Simulation summary

We ran ωB97M-V//ωB97X-D3(BJ) on the gas-phase dissociative electron attachment e⁻ + Ta(CH2Ph)Cl4 → Ta(CH2Ph)Cl3⁻ + Cl (remark: not checked against measurements) and found that its thermochemical threshold energy at 0 K is 1.84 eV. We ran B2GP-PLYP-D3(BJ)//ωB97X-D3(BJ) on the gas-phase dissociative ionization e⁻ + MoMeCl → MoMe + Cl⁺ + 2 e⁻ (remark: not checked against measurements) and found that its thermochemical threshold energy at 0 K is 16.95 eV. When the gas-phase dissociative electron attachment e⁻ + ZrCl3(OMe) → ZrCl3⁻ + OCH3 is calculated with PBE0-D3(BJ)//ωB97X-D3(BJ) (remark: not checked against measurements; a ground state's spin is unsure), the thermochemical threshold energy at 0 K is 3.53 eV. We ran PBE0-D3(BJ)//ωB97X-D3(BJ) on the loss of O⁻ from TeO2 on gas-phase electron attachment to leave neutral TeO (remark: not checked against measurements) and found that its thermochemical threshold energy at 0 K is 2.14 eV. We ran r2SCAN-D4//ωB97X-D3(BJ) on the gas-phase ion-pair formation e⁻ + Nb(NtBu)(NEt2)2 → Nb(NEt2)2⁺ (rearranged) + NtBu⁻ + e⁻ (remark: not checked against measurements) and found that its thermochemical threshold energy at 0 K is 10.32 eV. When the gas-phase dissociative electron attachment e⁻ + HfF4(NHMe2) → HfF3(NHMe2) + F⁻ is calculated with B2GP-PLYP-D3(BJ)//ωB97X-D3(BJ) (remark: not checked against measurements), the thermochemical threshold energy at 0 K is 3.69 eV. We ran ωB97M-V//ωB97X-D3(BJ) on the loss of H⁻ from SiH3 on gas-phase electron attachment to leave neutral SiH2 (remark: not checked against measurements) and found that its thermochemical threshold energy at 0 K is 2.05 eV. We ran r2SCAN-D4//ωB97X-D3(BJ) on the gas-phase dissociative ionization e⁻ + HfOI → HfI + O⁺ + 2 e⁻ (remark: not checked against measurements) and found that its thermochemical threshold energy at 0 K is 21.71 eV.